DFT results

crystal, space group, theory, result
NbO(SeO3)F, "P31, no. 144", r²SCAN+rVV10, density 4.06 g/cm³; energy above competing phases 31 meV/atom; cohesive energy 5.18 eV/atom
VCr2Cu, "P4/mmm, no. 123", DFT-r2SCAN, density 6.84 g/cm³; energy above competing phases 226 meV/atom; cohesive energy 3.66 eV/atom; states at Fermi level 0.99 per eV per atom
Rb7Li5Cd3Mn2Fe2Se14, "C2, no. 5", r²SCAN+rVV10, density 4.38 g/cm³; energy above competing phases 11 meV/atom
NaRu2O4F2, P42/mnm, DFT-r2SCAN, density 5.31 g/cm³; cohesive energy 4.49 eV/atom; states at Fermi level 0.358 per eV per atom
Ni5Pd4, "I4/mmm, no. 139", DFT-r2SCAN, density 10.49 g/cm³; energy above competing phases 31 meV/atom; cohesive energy 4.39 eV/atom; states at Fermi level 1.12 per eV per atom
CaSn2, "P63mc, no. 186", r²SCAN+rVV10, density 5.05 g/cm³; energy above competing phases 18 meV/atom; cohesive energy 3.57 eV/atom; states at Fermi level 0.08 per eV per atom
Ti2CO2, P-3m1, r²SCAN+rVV10, density 4.30 g/cm³; energy above competing phases 162 meV/atom; cohesive energy 6.94 eV/atom
K3OsNb2O6(BO3)2, "Pmm2, no. 25", DFT-r2SCAN, density 4.56 g/cm³; energy above competing phases 16 meV/atom; cohesive energy 5.91 eV/atom
FeGa2Te5, "Pmn21, no. 31", r²SCAN+rVV10, density 6.04 g/cm³; energy above competing phases 35 meV/atom; cohesive energy 3.18 eV/atom; states at Fermi level 0.13 per eV per atom
tantalum dinitride, "C2/m, no. 12", DFT-r2SCAN, density 7.89 g/cm³; energy above competing phases 57 meV/atom; cohesive energy 6.92 eV/atom
Ti2OSe2, P21/m, r²SCAN+rVV10, density 4.95 g/cm³; energy above competing phases 85 meV/atom; cohesive energy 5.53 eV/atom; states at Fermi level 0.18 per eV per atom
half-Heusler MgCuSn, -, DFT-r2SCAN, density 5.82 g/cm³; energy above competing phases -33 meV/atom; cohesive energy 3.14 eV/atom; states at Fermi level 0.33 per eV per atom